First-principles data

r2SCAN+U run on LiMg2CoMn2O8 (P43212), element: Li finished: mean binding energy Eb of the Li atoms = 4.78 eV, average voltage for complete lithium deintercalation = 4.78 V, (V_filled − V_empty)/V_empty for Li insertion = -0.3 %, decomposition energy after full lithium extraction (negative if stable) = 95 meV atom⁻¹, max. strain at 100% Li removal = 0.3 %
r2SCAN+U run on Li2Mn3Rh2O10 (I41), element: Li finished: mean binding energy Eb of the Li atoms = 4.61 eV, average voltage for complete lithium deintercalation = 4.61 V, (V_filled − V_empty)/V_empty for Li insertion = 0.2 %, decomposition energy after full lithium extraction (negative if stable) = 157 meV atom⁻¹, max. strain at 100% Li removal = 0.5 %
HSE06 run on Li2FeP4O12 (C2), element: Li finished: mean binding energy Eb of the Li atoms = 5.01 eV, average voltage for complete lithium deintercalation = 5.01 V, (V_filled − V_empty)/V_empty for Li insertion = 5.5 %, decomposition energy after full lithium extraction (negative if stable) = 134 meV atom⁻¹, calculated bandgap after full lithium extraction = 2.45 eV
r2SCANh run on LiFe(SO4)F (C2/c), element: Li finished: mean binding energy Eb of the Li atoms = 3.93 eV, average voltage for complete lithium deintercalation = 3.93 V, (V_filled − V_empty)/V_empty for Li insertion = 5.8 %, calculated bandgap after full lithium extraction = 3.11 eV